Task: estimate the r²SCAN+rVV10 result for the rhombohedral Ba<sub>2</sub>PCl(01-12)/rhombohedral Al<sub>2</sub>O<sub>3</sub>(0001) interface, lattice match 3.
Answer: work of separation 1.52 J/m², shortest distance across 2.38 Å and interface dipole -1.35 eV

Q: What does r²SCAN+rVV10 give for the hexagonal Mg(10-11)/orthorhombic Hf<sub>3</sub>AlN(001) interface, lattice match 2?
A: The work of separation is 2.53 J/m², the shortest distance across is 2.83 Å and the contact potential is -0.161 eV.